Computed values

According to r2SCAN, Cu3Te4 (space group C2/m) has a resistivity × MFP, worst axis of 13.5 ×10⁻¹⁶ Ω m². According to r2SCAN+U+rVV10, Cs4CuSb2Cl12 (space group C2/m) has a convex hull distance ΔE_hull of 0.0 meV atom⁻¹, a crystal density of 3.72 g/cm³ and a heat of formation with spin-orbit effects included of -1.594 eV per atom. At the r2SCAN+rVV10 level, C10H12IN5O3 (space group P21) shows an electron density-of-states effective mass of 16 m_e, a conduction-band effective DOS at 300 K of 1.5e+21 cm^-3, an energy difference between the first and second conduction bands of 0.00 eV, an effective mass (holes) of 5.5 m_e, a density of states effective mass of holes of 6.1 m_e and an effective DOS N_v (T = 300 K) of 3.8e+20 cm^-3. According to r2SCAN, Gd3MgO (space group Pm-3m) has a relative change in magnetic moment per unit volumetric strain, (dM/M)/(dV/V) of 0.13 and a bulk modulus of 66.4 GPa. At the r2SCAN+rVV10 level, K2LiTbCl6 (space group P21/c) shows a first-neighbor distance r(Li–Cl) of 2.54 Å, a first-neighbor distance r(Tb–Cl) of 2.63 Å and a first-neighbor distance r(K–Cl) of 3.12 Å. At the r2SCAN level, Ir5PtAl6 (space group Cmmm) shows a plasma frequency of 5.45 eV, a root mean square (RMS) electron velocity on the Fermi surface of 8.25 ×10⁵ m/s, a product of electrical resistivity ρ and carrier mean free path λ of 14.4 ×10⁻¹⁶ Ω m², a minimum plasma frequency of 4.19 eV, a highest plasma frequency ω_p in any direction of 7.31 eV and a resistivity × MFP along the best axis of 7.32 ×10⁻¹⁶ Ω m². At the r2SCAN level, PdPt5 (space group P4/mmm) (remark: metallic, and in good metals electrons carry most of the heat) shows a κ_el at 300 K from the Wiedemann–Franz relation of 61 W m-1 K-1, a bulk modulus divided by modulus of rigidity of 4.20, a longitudinal wave velocity of 4.07 km s⁻¹, a transverse sound velocity of 1.73 km s⁻¹, an average elastic wave velocity v_m of 1.96 km s⁻¹, a T_Debye of 235 K and an amorphous limit of the lattice thermal conductivity of 0.68 W m-1 K-1. At the r2SCAN shifted to the HSE06 gap level, Sr2NdTaO6 (space group P21/c) shows a static refractive index n(0) of 1.97, an ε_∞ of 3.87, a refractive index n (λ = 589 nm) of 2.00, a long-wavelength birefringence of 0.013, an optical anisotropy Δn (589 nm) of 0.014 and an Abbe coefficient of 37. According to r2SCAN, BaPd4SnP2 (space group P4/mmm) has a mean Bader charge on barium atoms of 1.38 e, a mean Bader charge on palladium atoms of -0.28 e, a mean Bader charge on tin atoms of 0.73 e and a mean Bader charge on phosphorus atoms of -0.50 e. According to r2SCAN, Ag4TeSe2 (space group P1) has an elastic shear modulus of 9.9 GPa, a modulus of elasticity in tension of 27.5 GPa, a Poisson's ratio ν of 0.38, a crystal density of 7.25 g/cm³, a bulk modulus of 37.1 GPa and a universal anisotropy factor A_U of 1.5. According to r2SCAN, ScPtAs (space group F-43m) has a number of electrons in occupied 4p states per As atom of 3.9 and an occupied As 4p band centre relative to E_F of -4.02 eV. According to r2SCAN, Sn-119 Moessbauer spectrometry of La2RhGa4Sn2 (space group I4/mmm) has an isomer shift at Sn nuclei (CaSnO3 or SnO2 standard) of 1.94 mm/s and a ΔE_Q(Sn) of -0.01 mm/s.